Simulation summary

formula; symmetry; system; theory; remark; electron effective mass [m_0]
SnPtS4; C2/m; -; PBE+D3(BJ); -; 0.40
PtPdSe2S2; Pc; sheet, 1 layer; GLLB-SC; -; 1.00
ordered Cd0.5Zn0.5Se; P3m1; -; PBE; -; 0.07
ordered In0.25Ga0.75Se; P21/m; -; PBEsol+D3(BJ); -; 0.10
BiSbS3; Cm; -; r²SCAN+D3(BJ); -; 0.29
Hf3S4Se2; C2/m; -; PBE+D3(BJ); doubtful; 0.50
TiSi3C4; P-43m; -; PBEsol; -; 0.45
B2PN; Cm; -; PBEsol; doubtful; 0.40
ScIn3O6; R3; -; LDA; -; 0.28
GeSb2Se4; R3m; -; rev-vdW-DF2; doubtful: the gap is so narrow that the bands may be inverted; 0.15
1T-HfSe2; P-3m1; -; PBEsol; doubtful: the gap is so narrow that the bands may be inverted; 0.38
Ba2SnPbTi4O12; Amm2; -; rSCAN; doubtful; 1.05
In4AlPAs4; Imm2; -; vdW-DF; doubtful: the gap is so narrow that the bands may be inverted; 0.03
Rb2Al2As2O7; Imm2; -; r2SCAN; -; 1.13
SnBiSbTe4; R3m; -; rVV10; doubtful: the gap is so narrow that the bands may be inverted; 0.11
Al3As2P; Cmc21; -; r²SCAN+D3(BJ)-ATM; doubtful; 0.31
ordered K2Se0.75S0.25; Pm-3m; -; PBE; -; 0.33
ordered ZnSe0.75Te0.25; Amm2; -; PBEsol; -; 0.09
Ge2SnN4; Cc; -; PBEsol+D3; -; 0.13
2H-WSSe; -; isolated sheet, 2 monolayers; rev-vdW-DF2; -; 0.61
HfThSi2O8; I-4m2; -; r2SCAN; -; 1.87
InBiF4; P21; -; PBE; -; 0.84
BaSr2Sn3O9; P-3m1; -; PBEsol; -; 0.13
Hf2SnSiO8; I-4m2; -; PBEsol; -; 0.54